Computed values

orthorhombic palladium monogermanide by r2SCAN → density 9.21 g/cm³, energy above competing phases -27 meV/atom, cohesive energy 4.41 eV/atom, states at Fermi level 0.25 per eV per atom
rock-salt YN in Fm-3m, no spin by r2SCAN → density 5.83 g/cm³, cohesive energy 6.41 eV/atom [expt.: YN (Fm-3m): cohesive energy = 1197 kJ/mol (heats of formation); YN (cubic, Fm-3m): density = 5.9 g/cm³ (theoretical (fully dense) density)]
OsTc in P-6m2, #187, non-spin-polarized by r2SCAN → density 16.99 g/cm³, cohesive energy 7.28 eV/atom, states at Fermi level 0.696 per eV per atom
Ca2AgSbO6 in P21/c by r2SCAN → density 5.14 g/cm³, energy above competing phases 44 meV/atom, cohesive energy 4.63 eV/atom
Zr3ON in C2/m, #12 by r2SCAN → density 6.99 g/cm³, energy above competing phases 91 meV/atom, cohesive energy 6.84 eV/atom, states at Fermi level 0.47 per eV per atom
NdHfIr in P4/nmm by r2SCAN → density 11.93 g/cm³, energy above competing phases -27 meV/atom, states at Fermi level 1.01 per eV per atom
CeLaN2 in R-3m, #166 by r2SCAN → density 7.35 g/cm³, energy above competing phases -4 meV/atom, cohesive energy 5.99 eV/atom, states at Fermi level 0.57 per eV per atom
zirconium silicate in I41/amd, #141 by r2SCAN → density 4.63 g/cm³, energy above competing phases -41 meV/atom, cohesive energy 7.02 eV/atom [expt.: density = 4.7 g/cm³ (α)]
BiAsS3 in Pnma by r2SCAN → density 5.11 g/cm³, energy above competing phases 51 meV/atom, cohesive energy 3.03 eV/atom
Pd2NiTe2 in Ibam, #72 by r2SCAN → density 9.37 g/cm³, energy above competing phases 21 meV/atom, cohesive energy 3.78 eV/atom, states at Fermi level 0.52 per eV per atom
zinc orthotitanate in I-42d, #122 by r2SCAN → density 4.60 g/cm³, energy above competing phases 53 meV/atom, cohesive energy 5.03 eV/atom [expt.: Zn2TiO4 (spinel, Fd-3m): density = 5.32 g/cm³ (X-ray density)]
tephroite (manganese orthosilicate) by r2SCAN → density 4.17 g/cm³, energy above competing phases -12 meV/atom, cohesive energy 5.63 eV/atom [expt.: density = 4.043 g/cm³ (tephroite)]
Ti16N in P-3m1, no spin by r2SCAN → density 4.61 g/cm³, cohesive energy 4.93 eV/atom, states at Fermi level 0.696 per eV per atom
Ru11RhO48 in C2, #5 by r²SCAN+rVV10 → density 3.83 g/cm³, energy above competing phases 146 meV/atom, cohesive energy 4.22 eV/atom
Sn3Ba2O8 in C2/m, #12 by r²SCAN+U → density 5.98 g/cm³, energy above competing phases 46 meV/atom
ScRuAl in P-6m2 by r2SCAN → density 5.62 g/cm³, energy above competing phases 193 meV/atom, cohesive energy 5.14 eV/atom, states at Fermi level 0.66 per eV per atom
Y6SeO12 in R-3 by r2SCAN → density 5.33 g/cm³, cohesive energy 6.47 eV/atom
monoclinic strontium metaniobate by r2SCAN → density 5.14 g/cm³, energy above competing phases -32 meV/atom, cohesive energy 6.65 eV/atom [expt.: density = 5.11 g/cm³ (monoclinic, 298 K)]
GaIn3O6 in Ia-3, #206 by r2SCAN → density 6.91 g/cm³, energy above competing phases 39 meV/atom, cohesive energy 4.58 eV/atom
Al3Ca3N5 in P-1, #2 by r²SCAN+rVV10 → density 3.13 g/cm³, energy above competing phases -4 meV/atom, cohesive energy 5.25 eV/atom
ZrV2O7 in Pa-3 by r²SCAN+U → density 2.86 g/cm³, energy above competing phases -33 meV/atom [expt.: density = 3.0223 g/cm³ (cubic, ceramic, 300 K, XRD Rietveld refinement)]
GaCrB2O6 in R-3, #148 by r2SCAN → density 4.61 g/cm³, energy above competing phases 1 meV/atom, cohesive energy 6.01 eV/atom
In3AsP2 in Cc, #9 by r²SCAN+rVV10 → density 5.06 g/cm³, energy above competing phases 2 meV/atom, cohesive energy 3.37 eV/atom
BiZrY in I4/mmm, #139 by PBEsol → density 8.43 g/cm³, energy above competing phases -8 meV/atom, states at Fermi level 0.99 per eV per atom